{"formula": "amorphous-phase InGaZnO₄", "case": "O vacancy holding one H (charge 0; as H on metal; the missing O was bonded to 1 Ga and 2 Zn; nearest metals Ga at 1.9 Å, Zn at 1.9 Å, Zn at 2.2 Å, Zn at 3.4 Å and Ga at 3.8 Å)", "xc": "HSE06 on r2SCAN geometries", "remark": "not checked against measurements; a learned potential made the glass; it may ionize in a larger cell; this form is never the stable one in HSE06", "standard deviation of the whole ESR pattern from In, Ga and H hyperfine splittings [mT]": 149.1, "standard deviation of the whole ESR pattern from In, Ga and H hyperfine splittings (without the nucleus that adds most) [mT]": 22.2, "participation ratio of the spin (as a share of a cell of about 170 atoms)": 0.022}